Compound; System; Theory; Remark; Result
reaction Ni(dmap)2* + H* → Ni(dmap)* + Hdmap* on Al-terminated Ni2Al3(10-11); Hdmap: 1-dimethylamino-2-propanol, dmap: 1-dimethylamino-2-propoxide; RPBE//rev-vdW-DF2; "the barrier may be far too high, as the path may not begin at the reactant's lowest pose; an earlier saddle may be higher"; activation energy Ea (reference: reactants adsorbed separately) 1.87 eV
formation of [Pd(C₂H₃N₃)₂(H₂O)₂]²⁺ from [Pd(C₂H₃N₃)(H₂O)₃]²⁺ and C₂H₃N₃ in aqueous solution with release of H₂O; ligand, in any protonation state: 1,2,4-triazole; ωB97M-V/SMD//B3LYP-D4 with 12 explicit outer waters; "this method missed its lab check; the method's mean absolute error on like measurements is 2.5 log units"; "log10 K_assoc at T = 25 °C 9.5; standard free energy of reaction (ΔG°_r, 25 °C) -54.1 kJ mol⁻¹"
lanthanum-doped HfO₂, antipolar orthorhombic phase (Pbca), 6.25% of cation sites doped, 1.56% of oxygen sites vacant as compensation; polar-phase (111) in-plane lattice, ε∥ = -2%, this phase in its lowest-energy epitaxial orientation, single quasirandom Hf₃₀La₂O₆₃ supercell; r2SCAN+rVV10; -; "mean qB(La) 2.12 e; mean qB(Hf) 2.72 e; mean qB(O) -1.36 e"
gaseous InMe2(OiPr); name: isopropoxodimethylindium; binary-encounter-Bethe (BEB) theory on G0W0 levels//ωB97X-D3(BJ); not checked against measurements; "total electron impact ionisation cross-section at 70 eV 21.9 Å²; total electron impact ionisation cross-section at 100 eV 21.5 Å²; total electron impact ionisation cross-section at 200 eV 17.3 Å²; total electron impact ionisation cross-section at 500 eV 10.3 Å²; total electron impact ionisation cross-section at 1000 eV 6.33 Å²"
OH⁻-induced splitting of Si(OSiH₃)F₂-OSiH₃ (SiO₂ model cluster) at its Si–O bond under aqueous conditions; no further explicit solvent waters, etchant at 1 M, associative pathway; LC-ωPBE-D3(BJ)/SMD//B3LYP-D4; "this method missed its lab check; with so few waters the barrier may be far off"; "free energy of activation ΔG_act (25 °C, max. rise from reactants or any prior minimum) 75.9 kJ mol⁻¹; decadic logarithm of the Eyring–Polanyi rate per bond in s⁻¹ at 25 °C with etchant at 1 mol dm⁻³ -0.5"
aqueous conversion of [Cu(C3H4N2)2(OH)(H2O)2]⁺ (square pyramidal, doublet, ligand bound by 2 ring N, protonated at ring N ×2) to [Cu(C3H3N2)(C3H4N2)(H2O)3]⁺ (square pyramidal, doublet, ligand bound by 2 ring N, protonated at ring N); "balanced by liquid water; ligand, in any protonation state: pyrazole"; PBE0-D3(BJ)/SMD//B3LYP-D4 with no outer waters; not checked against measurements; standard Gibbs free energy change at 25 °C 5.4 kJ mol⁻¹
gaseous BMe2(NCO); name: (isocyanato)dimethylborane; binary-encounter-Bethe (BEB) theory on G0W0 levels//ωB97X-D3(BJ); this method missed its lab check; maximum total electron ionization cross section σ_max 12.6 Å²
AlH3(N(CH3)3) adsorbed on Al/Rh-terminated RhAl(110) precovered with 15.8 Rh per nm²; 1.01 nm² cell; r2SCAN+rVV10//rev-vdW-DF2; "the same calculation in rev-vdW-DF2 missed its lab check on clean surfaces; an adsorbed state may be short-lived; it may split as it lands"; adsorption energy (negative values indicate binding) -4.27 eV
interstitial H atom near the interface of Al₀.₅Ga₀.₅N strained in-plane to GaN(0001); Ga-polar (0001) GaN/Al₀.₅Ga₀.₅N interface #1, site 2.7 Å into GaN, 1-fold coordinated to N at q = +1, 3-fold to Ga at q = -1; HISS; "one site in one model; its depth differs with its charge; the same calculation in HSE06 missed its lab check"; defect transition level (+1/-1) above EV of GaN 3.35 eV
substitutional B on one Al site 5.7 Å below the Al-terminated NiAl(100) surface; -; RPBE on rescaled rev-vdW-DF2 geometries; "the same calculation in rev-vdW-DF2 missed its lab check on pure metals; the clean slab may be magnetic"; ΔE for host + BH₃(g) → host with B in place of one Al + 3/2 H₂(g) + Al(s) 1.37 eV
cation-deficient rocksalt ZnO with 4.17% Ge and 4.17% compensating vacancies on the cation sublattice; fully relaxed Zn₄₄Ge₂O₄₈ supercell, one special quasi-random structure; r²SCAN; not checked against measurements; cell parameter a 4.262 angstrom
reconstructed clean C54-TiSi₂(001) after adsorption of 7.7 I per nm²; removal of one surface atom as TiI2(g), 1.57 nm² surface cell; r2SCAN+rVV10; "not checked against measurements; a rebuilt layer, which a real surface needn't reach; an upper bound"; energy cost of removal at the easiest site found, with any ligands abstracted from the surface 2.75 eV
4H-SiC; B_Si–S_C, 4H polytype, charge 0, spin 1/2, on the hexagonal site of C and the hexagonal site of Si, about Cs symmetry, nucleus: Si with 3 C at 1.83 to 1.84 Å and 1 S at 2.23 Å, with the most spin; r2SCAN on HSE06 geometries; "the cell is far too small for this state; sensitive to the k-mesh"; spin density integrated over the atom's Voronoi cell 0.142 electrons
strontium and niobium co-doped Hf₀.₅Zr₀.₅O₂, antipolar orthorhombic phase (Pbca), at 6.25% and 12.5% of cation sites, respectively; fully relaxed Hf₁₃Zr₁₃Nb₄Sr₂O₆₄ supercell, one special quasi-random structure; r²SCAN; not checked against measurements; "smallest pseudocubic lattice constant 5.040 angstrom; bpc (apc ≤ bpc ≤ cpc) 5.101 angstrom; pseudocubic long-axis length 5.266 angstrom"
fluorinated (101̄0)-oriented wurtzite ZnO, fluorine areal density 11.9×10¹⁴ cm⁻²; ligand transfer F* + CH3COCl → Cl* + CH3COF, which hands Cl to a top Zn atom (originally bonded to 4 F and 1 O), 1.34 nm² surface cell; RPBE//r2SCAN+rVV10; "not checked against measurements; the surface is metastable, as it has a lower form"; "net reaction energy including product desorption, relative to the separated reactants -0.53 eV; reaction energy with products still adsorbed, relative to the separated reactants -0.13 eV; desorption energy of the gaseous reaction product -0.40 eV"
a-InGaO (In:Ga = 1:1); "O atom (neighbours Ga at 1.92 Å (which has 5 O), Ga at 1.99 Å (6 O), Ga at 2.11 Å (5 O), In at 2.30 Å (4 O); 3.49 Å from the defect) at an O vacancy holding one H (charge 0; as H on metal; the missing O was bonded to 1 In and 2 Ga; nearest metals Ga at 2.0 Å, Ga at 2.3 Å, In at 2.4 Å, In at 2.7 Å and In at 3.5 Å)"; LAK on r2SCAN geometries; "not checked against measurements; a learned potential made the glass; this form is never the stable one in HSE06"; "oxygen-17 isotropic hyperfine coupling (HFC) -47.1 MHz; ¹⁷O hyperfine coupling Axx (smallest-magnitude principal value) -35.1 MHz; intermediate-magnitude principal value of the ¹⁷O hyperfine tensor -35.1 MHz; largest-magnitude principal component of the oxygen-17 hyperfine interaction -71.1 MHz"